Simulation summary

When the (010) surface of monoclinic V3Se4 (C2/m) (d_slab = 8.3 Å) is calculated with LDA (remark: not the ground state; doubtful), the density of states within about 0.2 eV of the Fermi energy is 0.660 states/eV per atom, the spin polarization near EF is 45.11 % and the largest single-site spin moment (m_max) is 1.998 μ_B. We ran PBEsol on the (010) surface of orthorhombic CrSnAgSe3 (Cmcm) (d_slab = 21.5 Å) and found that its density of states within about 0.2 eV of the Fermi energy is 0.227 states/eV per atom, its spin polarization near EF is 92.05 % and its largest single-site spin moment (m_max) is 2.905 μ_B. We ran HSE06 on the (110) surface of MnRh2Ga (Fm-3m) (4.2 Å film) (remark: doubtful) and found that its density of states within about 0.2 eV of the Fermi energy is 0.289 states/eV per atom. We ran PBEsol on the (100) surface of Ni2CuAl (I4/mmm) (3.7 Å film) and found that its density of states within about 0.2 eV of the Fermi energy is 0.581 states/eV per atom. When tetragonal IrCuLaGe2 (I-4m2) is calculated with BEEF-vdW, the density of states within about 0.2 eV of the Fermi energy is 0.698 states/eV per atom. When the (10-10) surface of trigonal NbZr2CN2 (P-3m1) (d_slab = 11.1 Å) is calculated with optB88-vdW, the density of states within about 0.2 eV of the Fermi energy is 0.419 states/eV per atom. We ran r2SCAN on a (110) film of Mn2CoZn (about 8 Å thick, with Hg for the outermost Zn) and found that its density of states within about 0.2 eV of the Fermi energy is 0.627 states/eV per atom, its spin polarization near EF is -34.49 % and its largest single-site spin moment (m_max) is 3.848 μ_B. We ran PBEsol on a film with its surfaces parallel to the (110) planes of NiRh2Cs2S4 (~8 Å thick, indexed on the ordered crystal's axes, outermost S replaced by Se) and found that its density of states within about 0.2 eV of the Fermi energy is 0.921 states/eV per atom, its spin polarization near EF is 12.64 % and its largest single-site spin moment (m_max) is 0.471 μ_B.